* Ga2BN2P (space group Imm2), (100) surface, 6.4 Å film: PBEsol+D3(BJ) E_vac − E_CBM 3.53 eV
* tetragonal HfTi3P2 (space group I4mm, tetragonal): DFT-PBEsol formation enthalpy -1.17 eV atom⁻¹
* monoclinic Ti4V2PdAu (space group Pm, monoclinic): r2SCAN+SOC calculated electronic band gap 0.00 eV
* tetragonal PdCu2(001) surface (space group I4/mmm, tetragonal), 13.4 Å film: DFT-HSE06 calculated electronic band gap 0.00 eV
* monoclinic Zn2V3O8 (space group C2/m, monoclinic): DFT-HSE06 lattice parameter a 10.44 angstrom, lattice parameter b 5.680 angstrom, c-axis lattice parameter 4.936 angstrom
* Ca2Rh (space group I4/mcm), (101) surface, 6.9 Å film: DFT-PBEsol work function 3.06 eV
* rhombohedral BaSrPdAl (space group R3m, rhombohedral), neutral Pd vacancy defect (VPd), 28-atom cell, from the pure elements: SevenNet-0 (machine-learned potential) formation energy E_f 2.16 eV
* 8H-carborundum, Ir replacing Si (IrSi) (site 3 of 4), 12.5% Ir: mBEEF calculated energy of the lowest unoccupied state relative to the highest occupied state 0.000 eV
* rhombohedral SiBiTe3 (space group R-3, rhombohedral), 2D form, 3 layers: HSE06+D3 E_vac − E_VBM 5.37 eV
* orthorhombic K2VCl3F(010) surface (space group Immm, orthorhombic), 4.9 Å film: r2SCAN+rVV10 (remark: not the ground state) largest atomic spin magnetic moment 2.393 μB
* rhombohedral Na2TiTeO6 (space group R3, rhombohedral), N replacing O (NO) (site 2 of 2), 1 in 18: DFT-PBEsol calculated energy of the lowest unoccupied state relative to the highest occupied state 0.443 eV
* Cd3S2Te (space group Fdd2), (010) surface, 19.2 Å film: DFT-HSE06 E_vac − E_VBM 6.19 eV